An O atom (bonded to 2 In and 1 Ga; 3.76 Å from the defect) at an O vacancy with one H 2.7 Å away (charge -1; as H on metal; the missing O was bonded to 1 In, 1 Ga and 1 Zn; the metals nearest to the vacant site are In at 1.3 Å, Ga at 1.6 Å, Zn at 2.7 Å, In at 3.1 Å and Ga at 3.4 Å) in amorphous InGaZnO4 (cooled at 270 K/ps) was studied in HSE06 on r2SCAN geometries (remark: such values missed their lab check; a learned potential made the glass; metals trap two of the electrons, and in HSE06 such forms are almost never as stable as charge +1), where its electric quadrupole coupling constant C_Q of the O-17 nucleus equals 5.02 MHz.